When perovskite SrTiO3 with 1 Ti replaced by Zr in a supercell of 4 formula units ((001)-oriented film under -3% epitaxial strain, P4 symmetry, pseudocubic axes a ≤ b, monodomain at 0 K and fixed strain) is calculated with LDA (remark: the same calculation in r2SCAN+rVV10 missed its lab check; for one orientation of the dopants; the cell is polar, so this may be a frozen ferroelectric's response; r2SCAN+rVV10 missed a lab check of how strain shifts anatase's soft mode; omits the quantum motion that keeps real SrTiO3 non-polar), the polarization induced by 1 MV/cm (normal to the film, in the softer sense) is 3.57 μC/cm² and the energy density stored at 1 MV/cm (normal to the film, in the softer sense) is 1.80 J/cm³.

We ran r²SCAN+rVV10 with PBEsol's Born charges and ε∞ on rutile-type TiO2 with 2 substitutional Al on the Ti sublattice and 1 vacancy on the O sublattice per 8-formula-unit cell (lowest-energy configuration found, (110) film under -1% biaxial strain, space group Cm, ideal rutile axes with a ≤ b, single domain at 0 K and constant strain) (remark: this method missed its lab check; r2SCAN+rVV10 missed a lab check of how strain shifts anatase's soft mode; undoped rutile TiO2 comes out much too soft) and found that its polarization induced by 1 MV/cm (normal to the film, in the softer sense) is 2.44 μC/cm² and its energy density stored at 1 MV/cm (normal to the film, in the softer sense) is 1.24 J/cm³.

When Al-doped rutile TiO2 with 1 Al replacing Ti and 1 interstitial H per 8 formula units (lowest-energy ordering identified, epitaxial (001) film strained biaxially by +2%, P1, parent rutile axes with a ≤ b, single-domain state at T = 0 K, strain held fixed) is calculated with r²SCAN+rVV10 with PBEsol's Born charges and ε∞ (remark: this method missed its lab check; r2SCAN+rVV10 missed a lab check of how strain shifts anatase's soft mode; undoped rutile TiO2 comes out much too soft), the polarization induced by 1 MV/cm (normal to the film, in the softer sense) is 12.39 μC/cm² and the energy density stored at 1 MV/cm (normal to the film, in the softer sense) is 6.00 J/cm³.

We ran PBEsol on BaTiO3 (perovskite) (single-domain (111) film, -2% epitaxial strain, R3m phase, pseudocubic setting a ≤ b ≤ c, T = 0 K, fixed strain) (remark: the same calculation in r2SCAN+rVV10 missed its lab check; the cell is polar, so this may be a frozen ferroelectric's response; r2SCAN+rVV10 missed a lab check of how strain shifts anatase's soft mode) and found that its polarization induced by 1 MV/cm (normal to the film, in the softer sense) is 5.86 μC/cm² and its energy density stored at 1 MV/cm (normal to the film, in the softer sense) is 3.17 J/cm³.

When PbTiO3 (perovskite) ((001) film at -1% biaxial strain, space group Cm, pseudocubic axes a ≤ b, single domain at 0 K and fixed strain) is calculated with PBEsol (remark: the same calculation in r2SCAN+rVV10 missed its lab check; functionals give different space groups; the field probably drives it into or near another form; the cell is polar, so this may be a frozen ferroelectric's response; r2SCAN+rVV10 missed a lab check of how strain shifts anatase's soft mode), the polarization induced by 1 MV/cm (normal to the film, in the softer sense) is 23.54 μC/cm² and the energy density stored at 1 MV/cm (normal to the film, in the softer sense) is 14.09 J/cm³.

We ran PBEsol on TiO2 in the rutile structure ((101) film strained 25% of the way to the lattice of MoO2, space group P1, the ideal rutile cell's axes, single domain at 0 K and fixed strain) (remark: the same calculation in r2SCAN+rVV10 missed its lab check; its symmetry isn't settled; r2SCAN+rVV10 missed a lab check of how strain shifts anatase's soft mode; undoped rutile TiO2 comes out much too soft) and found that its polarization induced by 1 MV/cm (normal to the film, in the softer sense) is 35.65 μC/cm² and its energy density stored at 1 MV/cm (normal to the film, in the softer sense) is 11.98 J/cm³.

We ran LDA on rutile-type TiO2 with 2 substitutional Al on the Ti sublattice and 1 vacancy on the O sublattice per 16-formula-unit cell (lowest arrangement found, (110) film strained 50% of the way to the lattice of SnO2, space group Cm, the ideal rutile cell's axes a ≤ b, single domain at 0 K and fixed strain) (remark: the same calculation in r2SCAN+rVV10 missed its lab check; the rutile cell can't hold a distortion that may lower it; for one orientation of the dopants; the cell is polar, so this may be a frozen ferroelectric's response; r2SCAN+rVV10 missed a lab check of how strain shifts anatase's soft mode; undoped rutile TiO2 comes out much too soft) and found that its polarization induced by 1 MV/cm (normal to the film, in the softer sense) is 3.59 μC/cm² and its energy density stored at 1 MV/cm (normal to the film, in the softer sense) is 1.79 J/cm³.

When rutile-type TiO2 with 2 substitutional Sc on the Ti sublattice and 1 vacancy on the O sublattice per 8-formula-unit cell ((101) film with in-plane lattice fixed to RuO2, most favorable arrangement found, P1 symmetry, in the ideal rutile frame, one domain, fixed-cell response at 0 K) is calculated with LDA (remark: the same calculation in r2SCAN+rVV10 missed its lab check; r2SCAN+rVV10 missed a lab check of how strain shifts anatase's soft mode; undoped rutile TiO2 comes out much too soft), the polarization induced by 1 MV/cm (normal to the film, in the softer sense) is 3.71 μC/cm² and the energy density stored at 1 MV/cm (normal to the film, in the softer sense) is 1.86 J/cm³.